1. tetragonal SrGa₂Al₂ (space group I4/mmm, #139), wavelength: 633, thickness: 10: r2SCAN+rVV10, for the best-conducting or the mean polarisation lowest plasmon energy for the electric field along the most conductive direction or averaged over directions 13.39 eV
2. tetragonal RbAgHg₃O₄ (space group P4̄2m, #111), temperature: 300: Boltzmann equation in PET-MAD, on a structure that the potential relaxed and DFT didn't relative coherence contribution to the lattice thermal conductivity at room temperature (BTE, machine-learned potential) 30 %, τ_4ph⁻¹/τ_tot⁻¹ for heat-carrying phonons at room temperature (machine-learned potential, Boltzmann equation) 19 %, phonon mean free path at 50% cumulative lattice thermal conductivity at room temperature (BTE, machine-learning potential) 9.6 nm
3. monoclinic Ag₂TaNbO₆ (space group P2₁/c, #14): HSE06 computed band gap 3.20 eV
4. monoclinic NaMoO₃F (space group Pc, #7): r2SCAN, on the structure from HSE06, of the electrons alone, at long wavelengths n_r2SCAN 1.781, birefringence Δn (r2SCAN) 0.355
5. YbIn2Te3 (space group I4/mmm): PBEsol ΔE(f → empty bands) in the Hubbard-I limit 0.9 eV
6. orthorhombic CsSCN (cesium thiocyanate) (space group Pnma, #62): r2SCAN net magnetization 0.00 Bohr magnetons per atom
7. monoclinic SrSnS₂ (space group Pm, #6): r2SCAN electron DOS mass 0.39 m0, effective electron mass mn* in the direction of lowest mass 0.16 m0, largest principal value of the conduction-band effective mass tensor 0.58 m0, energy separation to the next conduction band at the CBM 1.47 eV, m*_DOS,h 0.35 m0, smallest principal effective mass of holes 0.17 m0
8. monoclinic Hg₃RhSe₂F₅ (space group Cm, #8): mBJ computed difference between the lowest direct gap and the fundamental band gap in mBJ 0.00 eV
9. tetragonal K₂Hg₆S₇ (space group P4̄2₁m, #113): r2SCAN computed band gap 0.95 eV; vs experiment: band gap 1.51 eV
10. hexagonal MoRu₂B₅ (space group P6̄m2, #187): LDA absorption length at 30.4 nm (TDDFT) 16.5 nm, absorption length at 58.4 nm (TDDFT) 5.6 nm, TDDFT reflectance at 30.4 nm 1.4 %, TDDFT reflectance at 58.4 nm 39.4 %
11. orthorhombic SnGeSe₂ (space group Pmc2₁, #26): r2SCAN+rVV10 electron DOS mass 0.60 m0, effective electron mass mn* in the direction of lowest mass 0.26 m0, largest principal value of the conduction-band effective mass tensor 0.63 m0, energy separation to the next conduction band at the CBM 0.54 eV, m*_DOS,h 1.34 m0, smallest principal effective mass of holes 0.45 m0
12. orthorhombic AuAlS₃ (space group Pmma, #51): a calculation of effective masses (r2SCAN on HSE06+D3's structure, without spin-orbit coupling) average hole effective mass 1.20 m0, electron DOS mass 0.46 m0, effective electron mass mn* in the direction of lowest mass 0.29 m0, largest principal value of the conduction-band effective mass tensor 0.37 m0, energy separation to the next conduction band at the CBM 0.93 eV, m*_DOS,h 4.19 m0
13. cubic LiMgPdSn (space group F4̄3m, #216): r2SCAN electron-phonon resistivity at 300 K 8.3 micro-ohm cm
14. LiHCl2 (space group Fdd2): r2SCAN net magnetization 0.00 Bohr magnetons per atom
15. orthorhombic Y₂AlSi₃ (space group Imm2, #44): r2SCAN formation energy from the elements -0.59 eV/atom
16. orthorhombic AgAsS (space group Pnma, #62): r2SCAN net magnetization 0.00 Bohr magnetons per atom